Computed values

Calculations on a sheet of Bi2Te3 (space group R-3m) (1 layer) with r²SCAN+D3(BJ) yield an E$_{vac}$ − E$_{CBM}$ of 4.22 eV. In the lab, Bi2Te3 (R-3m) shows an electron affinity of 5.2 eV.
Calculations on the (110) surface of rock-salt ScP (space group Fm-3m) (3.7 Å film) with GGA-PBEsol yield an E$_{vac}$ − E$_{CBM}$ of 4.01 eV.
Calculations on a sheet of Br$_{5}$ClCrV with GGA-PBEsol (remark: doubtful) yield an E$_{vac}$ − E$_{CBM}$ of 5.49 eV.
With GGA-PBEsol, we obtain for the (110) surface of BN (space group F-43m) (11.5 Å film) an E$_{vac}$ − E$_{CBM}$ of 4.32 eV. In the lab, BN (cubic, F-43m) shows an electron affinity of -0.3 eV.
With PBE+D4, we obtain for the α-cristobalite-like CO$_{2}$ (001) surface (t$_{film}$ = 5.6 Å) an E$_{vac}$ − E$_{CBM}$ of 3.67 eV.
With r²SCAN, we obtain for the Ge$_{2}$STe (010) surface (space group Cm) (t$_{film}$ = 12.1 Å) an E$_{vac}$ − E$_{CBM}$ of 4.08 eV.
With GGA-PBE, we obtain for the CdISb$_{3}$Zn (010) surface (space group Cc) (t$_{film}$ = 10.0 Å) an E$_{vac}$ − E$_{CBM}$ of 4.21 eV.
Calculations on the CuPt-ordered AsGa$_{2}$P (11$\bar{2}$0) surface (space group R3m) (t$_{film}$ = 7.8 Å) with r²SCAN yield an E$_{vac}$ − E$_{CBM}$ of 4.05 eV.